formula  case  method  remark  result
N$_{2}$O on a GaN(0001) slab with OH on three out of four top Ga atoms and H$_{2}$O on the others  molecular adsorption, coverage 0.95 nm⁻²  r2SCAN+rVV10  not checked against measurements; the slab has an unscreened polarization field; the surface is metastable, as it has a lower form  adsorption energy (negative if bound) -0.28 eV
EtSH adsorbed on a free monolayer of MoSe2  molecular adsorption, coverage 0.66 nm⁻²  HSE06-D3//r2SCAN+rVV10  not checked against measurements  adsorption energy (negative if bound) -0.50 eV
SiH2Cl2 adsorbed on Si-terminated tetragonal WSi2(112) precovered with 12.9 O per nm²  1.24 nm² cell  r2SCAN+rVV10//rev-vdW-DF2  the same calculation in rev-vdW-DF2 missed its lab check on clean surfaces; the surface itself rearranges; may include a further rebuilding of the surface  adsorption energy (negative if bound) -0.54 eV; change in adsorption energy from the clean surface (positive if weaker) -0.15 eV
BH3 adsorbed on Rh(111) precovered with 11.9 F per nm²  1.01 nm² cell  r2SCAN+rVV10//rev-vdW-DF2  the same calculation in rev-vdW-DF2 missed its lab check on clean surfaces; the slab's lower magnetic state isn't used  adsorption energy (negative if bound) -1.42 eV; change in adsorption energy from the clean surface (positive if weaker) 1.63 eV
GaEt3 on bare Ta(110)  molecular adsorption, coverage 0.81 nm⁻²  rev-vdW-DF2  the same calculation in r2SCAN+rVV10 missed its lab check; at best metastable, as a reacted form is lower in r2SCAN+rVV10  adsorption energy (negative if bound) -2.13 eV
SiH2(NEt2)2 adsorbed on Si0.5Ge0.5(100), with OH on each dimer's Si and H on its Ge, on alternate sides of the row  molecular adsorption, coverage 0.41 nm⁻²  r2SCAN+rVV10  not checked against measurements; one random arrangement of the alloy  adsorption energy (negative if bound) -0.87 eV
N$_{2}$O on Ge(100)(2×1) with a single OH and a single H on each dimer, the OH groups aligned on one side of the row  molecular adsorption, coverage 0.78 nm⁻²  ωB97M-V//r2SCAN+rVV10  not checked against measurements; at best metastable, as a reacted form is lower in r2SCAN+rVV10  adsorption energy (negative if bound) -0.28 eV
InMe3 adsorbed on fluorinated MgO(111), with 13.1 bridging F per nm²  coverage 1.09 per nm², intact  rev-vdW-DF2//r2SCAN+rVV10  not checked against measurements  adsorption energy (negative if bound) -0.35 eV
Ru(Me-amd)2(CO)2 adsorbed on Ru(0001) precovered with 7.5 O per nm²  1.59 nm² cell, Me-amd: N,N'-dimethylacetamidinate  optB88-vdW//rev-vdW-DF2  the same calculation in rev-vdW-DF2 missed its lab check on clean surfaces  adsorption energy (negative if bound) -3.46 eV; change in adsorption energy from the clean surface (positive if weaker) 1.15 eV
SiHMe3 adsorbed on aminated monoclinic HfO2(001), with 3.8 bridging NH2 and 3.8 bridging OH per nm²  molecular adsorption, coverage 0.95 nm⁻²  rev-vdW-DF2//r2SCAN+rVV10  not checked against measurements; the surface is metastable, as it has a lower form  adsorption energy (negative if bound) -0.48 eV
W(NtBu)2(NMe2)2 adsorbed on chlorinated rutile TiO2(110), with 2.6 terminal Cl and 2.6 bridging Cl per nm²  coverage 0.44 per nm², intact  r2SCAN+rVV10  not checked against measurements; the gap nearly closes, so it's sensitive to the cell and method; depends on the slab's thickness  adsorption energy (negative if bound) -1.29 eV
EtSH adsorbed on AlN(0001), with three F for every four top Al atoms  molecular adsorption, coverage 1.00 nm⁻²  HSE06-D3//r2SCAN+rVV10  not checked against measurements; the slab has an unscreened polarization field; a bond of the surface opens  adsorption energy (negative if bound) -2.25 eV
HCHO adsorbed on the Ir(111) surface with 1.9 preadsorbed EtCp ligands per nm²  periodic surface cell of 1.61 square nanometres  RPBE//rev-vdW-DF2  the same calculation in rev-vdW-DF2 missed its lab check on clean surfaces  adsorption energy (negative if bound) -0.02 eV
SiH3N(CH3)2 adsorbed on Ru/Si-terminated CsCl-type RuSi(110) precovered with 12.3 O per nm²  0.97 nm² cell  RPBE//rev-vdW-DF2  the same calculation in rev-vdW-DF2 missed its lab check on clean surfaces; the surface itself rearranges; the layer rearranges into a lower form than its reference; an adsorbed state may be short-lived; it may split as it lands; the search may have missed a lower arrangement of the layer; may include a further rebuilding of the surface  adsorption energy (negative if bound) 0.26 eV
H2O2 adsorbed on bare rutile SnO2(110)  coverage 0.78 per nm², intact  r2SCAN+rVV10  depends on the slab's thickness; at best metastable, as a reacted form is lower in r2SCAN+rVV10  adsorption energy (negative if bound) -1.66 eV
Al(CH3CH(CH2)CH3)2(dmap) adsorbed on Al-terminated Ni2Al3(10-11)  dmap: 1-dimethylamino-2-propoxide  RPBE//rev-vdW-DF2  the same calculation in rev-vdW-DF2 missed its lab check  adsorption energy (negative if bound) -0.10 eV; formation energy (against Al(s), CH4(g), H2O(g), NH3(g) and H2(g)) 10.84 eV
iPrOH adsorbed on fluorinated wurtzite ZnO(10-10), with 11.9 F per nm²  molecular adsorption, coverage 0.75 nm⁻²  r2SCAN+rVV10  not checked against measurements; the surface is metastable, as it has a lower form; a bond of the surface opens  adsorption energy (negative if bound) -1.23 eV
SiHCl3 adsorbed on Ni/Si-terminated NiSi(111) precovered with 8.6 CO per nm²  1.16 nm² cell  optB88-vdW//rev-vdW-DF2  the same calculation in rev-vdW-DF2 missed its lab check on clean surfaces; the surface itself rearranges  adsorption energy (negative if bound) -0.54 eV; change in adsorption energy from the clean surface (positive if weaker) -0.05 eV
CH$_{3}$C(O)CHCCH$_{2}$/IrSi(011) (b < a < c setting, Si-terminated) with 15.3 Si/nm² preadsorbed  periodic surface cell of 1.57 square nanometres  optB88-vdW//rev-vdW-DF2  the same calculation in rev-vdW-DF2 missed its lab check on clean surfaces; the surface itself rearranges; the layer is metastable  adsorption energy (negative if bound) -3.43 eV; change in adsorption energy from the clean surface (positive if weaker) -0.58 eV
Al(CH$_{3}$CH(CH$_{2}$)CH$_{3}$)Cl$_{2}$ on the Al/Ru-terminated RuAl(110) surface  -  rev-vdW-DF2  this method missed its lab check  adsorption energy (negative if bound) -2.57 eV; formation energy (against Al(s), CH4(g), HCl(g) and H2(g)) -2.18 eV
HBr* on ScSi(010) (Sc/Si termination, cell with c < a < b)  -  rev-vdW-DF2  this method missed its lab check; some starts fell apart, so it may be short-lived  adsorption energy (negative if bound) -0.47 eV
Mo(CO)6 on θ-TaN(0001) with a full NH layer in place of the next N layer  coverage 1.12 per nm², intact  r2SCAN+rVV10  not checked against measurements; an idealized termination  adsorption energy (negative if bound) -0.46 eV
Mo(CO)6 on clean β-Si3N4(0001)  coverage 0.67 per nm², intact  ωB97M-V//r2SCAN+rVV10  not checked against measurements; the surface is metastable, as it has a lower form; at best metastable, as a reacted form is lower in r2SCAN+rVV10  adsorption energy (negative if bound) -5.30 eV
SiH$_{2}$I$_{2}$ on Si-terminated tetragonal MoSi$_{2}$(112) with 6.5 preadsorbed Br atoms per nm²  periodic surface cell of 1.24 square nanometres  optB88-vdW//rev-vdW-DF2  the same calculation in rev-vdW-DF2 missed its lab check on clean surfaces; the surface itself rearranges; the layer has a lower arrangement that the search missed  adsorption energy (negative if bound) -0.62 eV; change in adsorption energy from the clean surface (positive if weaker) 0.09 eV